First-principles data

crystal  space group  case  method  remark  highest Γ-point phonon frequency [cm-1]
KMg4Sb3  P4/mmm  -  DFT (LDA)  without LO-TO splitting  278
SrMg2H6  P-31m  -2.25% biaxial strain in the (11-20) plane  DFT (LDA)  without LO-TO splitting  1382
Ba2YZrO6  C2/m  -1.2% biaxial strain in the (001) plane  DFT-PBEsol  without LO-TO splitting  719
Ba2P2O7  C2/m  -  DFT-PBEsol  without LO-TO splitting  1061
PbSnSe2  P4/mmm  -1.6% equibiaxial strain in (001)  PET-OMAD-S (machine-learned potential)  without LO-TO splitting  99
Hg3Se2Te  Imm2  -  DFT-PBEsol  without LO-TO splitting  172
Ta3HfC4  Pmmm  -  DFT-PBEsol  without LO-TO splitting  680
Zr2TiAg  P42/mmc  -  EAM (force field)  without LO-TO splitting  335
YCuTl5  P4/mmm  fixed YCuIn5 cell  DFT-HSE06  without LO-TO splitting  156
Pd2Cu3  C2/m  -  EAM (force field)  without LO-TO splitting  219
CaZr2Ir2  I4/mmm  -1.5% biaxial strain in the (001) plane  PET-OMAD-S (machine-learned potential)  without LO-TO splitting  246
Ta4W  I4/m  -  DFT-PBEsol  without LO-TO splitting  167
BaCaMgAu2  I-4m2  -  PET-OMAD-S (machine-learned potential)  without LO-TO splitting  240
YScSb2  R-3m  -  DFT-PBEsol  without LO-TO splitting  227
InAl3Sb2As2  Cm  +1.6% biaxial strain in (010), no Poisson relaxation  DFT-r2SCAN  without LO-TO splitting  337
L12 Pt3Ag  Pm-3m  -  rVV10  without LO-TO splitting  188